Simulation summary

formula	system	functional	remark	inhibitor-induced shift in transition-state energy (inhibited minus uninhibited surface, each at its best site) [eV]
clean (111) surface of copper	reaction Ru(tmm)(CO)3 → Ru(tmm)(CO)2* + CO* (Ru(tmm)(CO)3 = tricarbonyl(trimethylenemethane)ruthenium) at a full inhibitor layer of acetylacetone (enol) (bound by Hacac → C5H7O2* + ½ H2; 2.7 per nm²), simulation cell cross-section 1.48 nm²	r2SCAN+rVV10	not checked against measurements; the inhibitors move aside, over an unknown barrier; the top may be a constrained point on the way into the layer	0.89